When Ga on Sn's site in rutile SnO2 in P42/mnm (charge +1, spin 1, about C2v symmetry, nucleus: Sn with 6 O at 2.05 to 2.09 Å, 3.57 Å from the atom with the most spin, mean of 4 alike) is calculated with DD-PBE0 on HSE06 geometries (remark: the isotropic part lacks core polarization), the Fermi contact term of the ¹¹⁹Sn hyperfine interaction is 10.4 MHz and the axial hyperfine parameter b(¹¹⁹Sn) in A∥ = a + 2b is -0.60 MHz.